Calculated properties

BaFeRhP2(100) in I-4m2 (3.8 Å thick layer) was studied in PBEsol+DMFT, where its largest paramagnetic-state d-shell local moment at long times equals 1.946 μB and its largest instantaneous d-shell moment m_inst equals 2.340 μB.
zinc-blende cadmium selenide in F-43m was studied in DFT-HSE06, where its cell length a equals 6.144 Å, its density ρ equals 5.481 g/cc, its mean nearest-neighbour distance equals 2.660 Å and its average distance from Cd to its 4 nearest neighbors equals 2.660 Å. Experimentally, it has a = 6.078 Å (zincblende, 300 K) and a density of 5.66 g/cm³ (zinc blende).
The neutral Va_P defect (site 1 of 3) in Ga2Al3N2P3 in P1 (simulation box of 30 atoms) was studied in DFT-PBEsol (remark: doubtful), where its total magnetization of the cell equals 0.359 μB and its largest local magnetic moment (spin contribution) equals 0.042 μB.
Ba4SSe3(11-20) in R-3m (9.2 Å thick layer) was studied in SOGGA, where its CBM depth below vacuum equals 2.01 eV.
Within r2SCAN+D3(BJ)-ATM, Fr2ThI6(10-10) in P-3m1 (14.5 Å thick layer) is found to have a computed energy gap of 3.50 eV.
A free-standing 2D crystal of NiO2 (nickel dioxide) in P63mc (1-layer slab) was studied in r2SCAN+rVV10, where its computed energy gap equals 1.85 eV.
NaRhS2(11-20) in P-3m1 (9.0 Å thick layer) was studied in DFT-PBEsol, where its computed energy gap equals 0.22 eV.
CaAuInGa(010) in Cmc21 (15.8 Å thick layer) was studied in r2SCAN-L (remark: doubtful: it includes the strain energy of another functional's geometry), where its γ_surf equals 0.64 J/m².